First-principles data

According to r2SCAN+D3(BJ), paraelectric SbSI in Pnma (+2.4% uniaxial strain along [010]) has an energy relative to the unstrained structure of 2.858 meV per atom and a σ (uniaxial, tension positive) of 1.264 GPa.
At the PET-MAD-S 1.6 (machine-learned potential) level, GaInScN₃ in P3m1, No. 156 (uniaxially strained by +2.25% along [11̄00]) shows an energy relative to the unstrained structure of 3.667 meV per atom and a σ (uniaxial, tension positive) of 3.884 GPa.
According to PET-OMat-S (machine-learned potential), ordered ZnS₀.₇₅Se₀.₂₅ in P3m1, No. 156 (under biaxial strain of +2% in the (0001) plane, other dimensions fixed) has an energy relative to the unstrained structure of 7.885 meV per atom and a mean in-plane stress (negative in compression) of 2.872 GPa.
At the DFT-PBE level, TaGaSr₂O₆ in I4/m, No. 87 (uniaxially strained by -3% along [001]) shows an energy relative to the unstrained structure of 7.458 meV per atom and a σ (uniaxial, tension positive) of -6.614 GPa.
At the SevenNet-0 (machine-learned potential) level, Ti5NbN6 in P-3m1 (+1.5% uniaxial strain along [1-100]) shows an energy relative to the unstrained structure of 1.689 meV per atom and a σ (uniaxial, tension positive) of 3.676 GPa.
At the DFT-PBE level, nitratine (NaNO3) in R-3c (+1.5% biaxial strain in the (11-20) plane, other dimensions held) shows an energy relative to the unstrained structure of 0.408 meV per atom and a mean in-plane stress (negative in compression) of 0.811 GPa.
According to EAM (force field), Al₂CuCo in R3m, No. 160 (+1% (101̄0) biaxial strain) has an energy relative to the unstrained structure of 1.217 meV per atom and a mean in-plane stress (negative in compression) of 1.364 GPa.
According to Stillinger-Weber (force field), HgTe in F4̄3m, No. 216 (uniaxially strained by -1.6% along [110]) has an energy relative to the unstrained structure of 1.109 meV per atom and a σ (uniaxial, tension positive) of -0.656 GPa.
According to DFT-PBE, ordered In₀.₅Al₀.₅Sb in P4̄m2, No. 115 (-2.25% (001) biaxial strain) has an energy relative to the unstrained structure of 7.143 meV per atom and a mean in-plane stress (negative in compression) of -1.587 GPa.
At the PET-OMat-S (machine-learned potential) level, CuPt-ordered InGaAs2 in R3m (+4.5% biaxial strain in the (0001) plane) shows an energy relative to the unstrained structure of 35.60 meV per atom and a mean in-plane stress (negative in compression) of 4.348 GPa.
At the DFT-PBEsol level, Cu₂Co₃ in C2/m, No. 12 (under biaxial strain of +1.6% in the (100) plane, other dimensions fixed) (remark: doubtful) shows an energy relative to the unstrained structure of 6.123 meV per atom.
At the MACE-MPA-0 (machine-learned potential) level, RuOsB₄ in Pmm2, No. 25 (-2% (001) biaxial strain) shows an energy relative to the unstrained structure of 14.63 meV per atom and a mean in-plane stress (negative in compression) of -13.89 GPa.
According to vdW-DF-cx, ordered Li₀.₈Na₀.₂F in I4/mmm, No. 139 (+3.38% shear, axes [001] and [100]) has an energy relative to the unstrained structure of 1.510 meV per atom and a shear stress τ of 1.482 GPa.
At the DFT (LDA) level, ordered Al₀.₇₅In₀.₂₅ in Pm3̄m, No. 221 (under biaxial strain of +1.5% in the (111) plane, other dimensions fixed) (remark: doubtful) shows an energy relative to the unstrained structure of 3.686 meV per atom.
At the DFT-PBEsol level, Cs6OBr4 in R-3c (-1.5% biaxial strain in the (10-10) plane) shows an energy relative to the unstrained structure of 1.547 meV per atom and a mean in-plane stress (negative in compression) of -0.374 GPa.
At the DFT-PBE level, Cu₃Au₃Li₄Ge₂ in Cm, No. 8 (+3.6% (010) biaxial strain) (remark: doubtful) shows an energy relative to the unstrained structure of 15.16 meV per atom.
At the PET-OMat-S (machine-learned potential) level, TiCuO₂ in R3̄m, No. 166 (+1.5% (0001) biaxial strain) shows an energy relative to the unstrained structure of 2.580 meV per atom and a mean in-plane stress (negative in compression) of 2.342 GPa.
According to PET-OMAD-S (machine-learned potential), Ta2ZnSn in Pmmm (+1.6% biaxial strain in the (001) plane) has an energy relative to the unstrained structure of 8.309 meV per atom and a mean in-plane stress (negative in compression) of 4.730 GPa.
According to DFT-PBEsol, ordered Hf₀.₅Zr₀.₅O₂ in P4̄m2, No. 115 (+1.2% shear, axes [001] and [110]) has an energy relative to the unstrained structure of 0.153 meV per atom and a shear stress τ of 0.357 GPa.
At the SevenNet-l3i5 (machine-learned potential) level, GaAlCu₂O₄ in P3̄m1, No. 164 (-1.6% (101̄0) biaxial strain) shows an energy relative to the unstrained structure of 7.326 meV per atom and a mean in-plane stress (negative in compression) of -6.985 GPa.
According to PW91, Ag₂BaO₂ in I4₁/amd, No. 141 (under biaxial strain of +1% in the (110) plane, other dimensions fixed) has an energy relative to the unstrained structure of 2.003 meV per atom and a mean in-plane stress (negative in compression) of 1.609 GPa.
At the GFN1-xTB (tight binding) level, ordered In₀.₇₅Ga₀.₂₅N in P3m1, No. 156 (uniaxially strained by -1.6% along [0001]) shows an energy relative to the unstrained structure of 1.515 meV per atom and a σ (uniaxial, tension positive) of -1.874 GPa.
According to PET-OMat-S+D3(BJ) (machine-learned potential), orthorhombic MnLiO₂ (+0.5% (010) biaxial strain) has an energy relative to the unstrained structure of 0.417 meV per atom and a mean in-plane stress (negative in compression) of 1.364 GPa.
At the rigid-ion Morse (force field) level, tausonite (TiSrO₃) (uniaxially strained by +0.5% along [111]) shows an energy relative to the unstrained structure of 0.283 meV per atom and a σ (uniaxial, tension positive) of 1.501 GPa.